the reaction HCOOH* → HCO* + OH* on Mo(110) precovered with 2.3 acac per nm², 1.75 nm² cell, acac: acetylacetonate by harmonic transition-state theory on rev-vdW-DF2 (remark: this method missed its lab check on clean surfaces' barriers; the layer has a lower arrangement that the search missed) => 200 °C forward rate constant, log10(k/s⁻¹) 7.0, 300 °C forward rate constant, log10(k/s⁻¹) 8.1, 400 °C forward rate constant, log10(k/s⁻¹) 8.8